First-principles data

PtAl2 in Fm-3m, free-standing 1.14 nm diameter [110] nanowire, 25 atoms per repeat, as Al16Pt9, 300 K, current along the wire
functional: PBEsol + non-self-consistent spin-orbit coupling on rescaled r2SCAN geometries
remark: not checked against measurements
Sharvin conductance: 5.04 G₀
ballistic Landauer conductance per cross-sectional area G/A: 0.381 ×10¹⁵ S/m²
bulk-normalized ballistic conductance per area: 0.445
electrical conductivity normalized to the bulk value for the same constant relaxation time: 0.244

gas-phase dissociative electron attachment e⁻ + SiI(OMe)3 → Si(OMe)3⁻ + I
functional: CCSD(T)//ωB97X-D3(BJ)
remark: not checked against measurements
thermochemical threshold at 0 K: 2.13 eV

V_Ge center in the near-interface region of SiO$_2$-on-Si$_{0.75}$Ge$_{0.25}$(110) with Si$_{0.75}$Ge$_{0.25}$ strained in plane to Si, 2.8-Å depth into Si$_{0.75}$Ge$_{0.25}$ relative to interface 1, bonded to 4 Si atoms
functional: HSE06
remark: one site in one model; includes a wider rearrangement of the stack; not converged with the cell's size; this method missed its lab check
thermodynamic charge transition level ε(0/-1) referenced to the Si$_{0.75}$Ge$_{0.25}$ valence band maximum: 0.64 eV
distance below the Si$_{0.75}$Ge$_{0.25}$ CBM of the Fermi level at which charge states 0 and -1 have equal formation energy: 0.25 eV
thermodynamic transition level ε(0/-1) relative to the valence band maximum of amorphous SiO$_2$: 4.46 eV
E$_C$ − E$_t$ (0/-1, a-SiO$_2$): 3.01 eV

OH-terminated α-cristobalite SiO$_2$(101) with 4.9 OH nm⁻² as single silanols, reaction O-SiH3* + AcOH → O-SiH2(OAc)* + H2 (co-reactant's ligand exchange; following O-H* + SiH3(NiPr2) → O-SiH3* + HNiPr2; the grafted Si is bonded to one O of the surface), in-plane supercell area of 1.63 nm²
functional: transition-state theory on rev-vdW-DF2//r2SCAN+rVV10
remark: r2SCAN+rVV10 missed its lab check on barriers
base-10 logarithm of the forward reaction rate constant (s⁻¹) from the adsorbed complex at 300 °C: 2.5
base-10 logarithm of the forward reaction rate constant (s⁻¹) from the adsorbed complex at 400 °C: 3.8

defect complex of N_O and F near the interface of amorphous SiO$_2$ on amorphous InGaZnO$_4$, 3.0 Å from interface 1 on the amorphous InGaZnO$_4$ side
functional: r²SCAN
remark: one site in one model; includes a wider rearrangement of the stack; an unsure charge correction; its depth differs with its charge; not checked against measurements
passivation reaction energy referenced to F$_2$ molecules, with the Fermi level at mid-gap of amorphous InGaZnO$_4$ (negative = exothermic): -2.96 eV
DFT reaction energy of HF passivation with 1/2 H$_2$ by-product, E$_F$ at mid-gap in amorphous InGaZnO$_4$ (negative values exothermic): -0.14 eV

alpha-gallium(III) oxide, Ga-site W, in the q = +3 charge state
functional: r2SCAN + T-matrix
remark: not checked against measurements; the defect's scattering is probably a little low; a charged defect's resonance can depend on the cell's size
lowest phonon scattering resonance frequency (sharp or broad) from phase-shift analysis: 2.8 THz

amorphous HfO$_2$ with 6.7 OH groups/nm², N atom (bonded to 2 C and Si, and to Hf of the surface) of intact adsorbed SiH2(NMe2)2, adsorbate coverage of 0.84 per nm²
functional: PBEsol ΔSCF on r2SCAN+rVV10 geometries
remark: its lab check passed, but had no case like this; one small patch, and a learned potential made the glass
E$_B$(N 1s) (adsorbate-free surface E$_{vac}$ = 0, calibrated to one experimental line): 403.60 eV

AlNTi$_2$ in P6$_3$/mmc, No. 194, Al-site Ca
functional: r²SCAN
Ca magnetic moment: 0 Bohr magnetons
relaxation volume: 11.6 Å^3
shortest Ca-Ti interatomic distance: 2.90 Å
shortest Ca-Al interatomic distance: 3.04 Å